DFT results

carbon substituting for silicon with added hydrogen close to the interface of SiO2 with the (0001) and (000-1) faces of 4H-SiC, 1.4 Å into the 4H-SiC from its (000-1) carbon-face interface with SiO2 (interface 2) by DFT-HSE06 (remark: one site in one model) => M_tot (spin) for charge state -1 0.00 μB